Simulation summary

- N site occupied by Al in a stack of amorphous HfO2 between two TiN(001) contacts, interface 1, 2.6 Å from the electrode's outermost plane, site with 5 Ti neighbours, 8.6×10¹³ per cm²: LAK (remark: one site in one model; the defect moves or rebonds away from this site; includes a wider rearrangement of the stack; only its sign was checked against measurements) electron barrier shift (positive for an increase in effective work function) -0.07 eV
- NiAl (Pm-3m), free-standing 3.04 nm thick (110) film, 15 atomic layers, with 8.6 O atoms/nm² adsorbed in an ordered layer on the top face, 300 K, current along [001]: RPBE on rescaled r²SCAN geometries (remark: not checked against measurements) G_ball/W (ΔE_F = -0.2 eV) 32.5 G₀/nm, G_ball/W (ΔE_F = -0.1 eV) 32.3 G₀/nm, G_ball/W (ΔE_F = +0.1 eV) 29.8 G₀/nm, G_ball/W (ΔE_F = +0.2 eV) 30.2 G₀/nm
- diamond cubic Si, (Te_{Si} + H_{i}) complex, charge state +1, C_3v symmetry: HSE06 at r²SCAN's lattice d(H–Si) at the defect (64-atom host supercell, 1 k-point) 1.531 Å
- Cu on 1L 1T-HfS2 (one adsorbed atom), before reaction with the surface: HSE06+D3(BJ)//r²SCAN+rVV10 (remark: the same calculation in r2SCAN+rVV10 missed its lab check; the program warned about an electronic state) energy required to remove the adatom from the surface to vacuum as a free atom 2.43 eV